Computed values

Interstitial B in YAl3N4 (Cm) (an ordered alloy, in the growth that favours it most, with chemical potentials relative to the elements of -0.43 eV for B) was studied in r2SCAN with HSE06 band edges (remark: a lower state may be missing; the host itself is unstable; the chemical potentials are unsure; not checked against measurements), where its formation energy with Fermi level at valence band top (charge +2) equals -2.77 eV.